Simulation summary

Task: estimate the r2SCAN+rVV10 result for monoclinic C₈H₁₃N₃O₅ [P2₁, No. 4].
Answer: shear modulus of elasticity 7.1 GPa, E-modulus 17.8 GPa, transverse contraction ratio 0.25, mass per unit volume 1.58 g cm⁻³, bulk modulus −V(∂P/∂V) 10.1 GPa and universal anisotropy 2.7

Q: What does DFT (r2SCAN) give for chalcopyrite CuBS₂?
A: The shear modulus of elasticity is 69.4 GPa, the E-modulus is 175 GPa, the transverse contraction ratio is 0.26, the mass per unit volume is 4.09 g cm⁻³, the bulk modulus −V(∂P/∂V) is 123 GPa and the universal anisotropy is 0.56.

Q: What does DFT (r2SCAN) give for monoclinic Zr₆ZnN₃ [P2₁/m, No. 11]?
A: The shear modulus of elasticity is 83.2 GPa, the E-modulus is 210 GPa, the transverse contraction ratio is 0.26, the mass per unit volume is 6.80 g cm⁻³, the bulk modulus −V(∂P/∂V) is 148 GPa and the universal anisotropy is 0.17.

Q: What does DFT (r2SCAN) give for Nb6MnAs2 [P-62m]?
A: The shear modulus of elasticity is 84.2 GPa, the E-modulus is 219 GPa, the transverse contraction ratio is 0.30, the mass per unit volume is 8.45 g cm⁻³, the bulk modulus −V(∂P/∂V) is 180 GPa and the universal anisotropy is 0.03.

Task: estimate the DFT (r2SCAN) result for RhAs2 [Pnnm].
Answer: shear modulus of elasticity 80.4 GPa, E-modulus 203 GPa, transverse contraction ratio 0.26, mass per unit volume 7.96 g cm⁻³, bulk modulus −V(∂P/∂V) 139 GPa and universal anisotropy 1.4
In experiments on RhAs2 (arsenopyrite, P21/c), the density is 8.127 g/cm³ (298 K).

Q: What does DFT (r2SCAN) give for Pd2B [Pnnm]?
A: The shear modulus of elasticity is 49.6 GPa, the E-modulus is 137 GPa, the transverse contraction ratio is 0.38, the mass per unit volume is 9.76 g cm⁻³, the bulk modulus −V(∂P/∂V) is 186 GPa and the universal anisotropy is 1.4.
Experiment gives it a density of 9.93 g/cm³ (orthorhombic, theoretical density).

Task: estimate the DFT (r2SCAN) result for IrPt3 [R-3m].
Answer: shear modulus of elasticity 89.2 GPa, E-modulus 243 GPa, transverse contraction ratio 0.36, mass per unit volume 21.5 g cm⁻³, bulk modulus −V(∂P/∂V) 296 GPa and universal anisotropy 0.37

Task: estimate the DFT (r2SCAN) result for MnNi4Al [C2/m].
Answer: shear modulus of elasticity 76.7 GPa, E-modulus 202 GPa, transverse contraction ratio 0.31, mass per unit volume 7.74 g cm⁻³, bulk modulus −V(∂P/∂V) 181 GPa and universal anisotropy 2.4

Q: What does DFT (r2SCAN) give for Rh6In2N [Fm-3m]?
A: The shear modulus of elasticity is 87.0 GPa, the E-modulus is 231 GPa, the transverse contraction ratio is 0.33, the mass per unit volume is 11.2 g cm⁻³, the bulk modulus −V(∂P/∂V) is 222 GPa and the universal anisotropy is 0.42.

Q: What does DFT (r2SCAN) give for SrGeN2 [I-42d]?
A: The shear modulus of elasticity is 62.0 GPa, the E-modulus is 159 GPa, the transverse contraction ratio is 0.28, the mass per unit volume is 5.45 g cm⁻³, the bulk modulus −V(∂P/∂V) is 112 GPa and the universal anisotropy is 1.2.

Task: estimate the DFT (r2SCAN) result for LaCuZn11 [C2/m].
Answer: shear modulus of elasticity 54.1 GPa, E-modulus 136 GPa, transverse contraction ratio 0.25, mass per unit volume 7.61 g cm⁻³, bulk modulus −V(∂P/∂V) 91.5 GPa and universal anisotropy 0.26

Q: What does DFT (r2SCAN) give for cubic Al₂Ba [Fd-3m, No. 227]?
A: The shear modulus of elasticity is 33.5 GPa, the E-modulus is 80.3 GPa, the transverse contraction ratio is 0.20, the mass per unit volume is 4.13 g cm⁻³, the bulk modulus −V(∂P/∂V) is 44.5 GPa and the universal anisotropy is 0.00.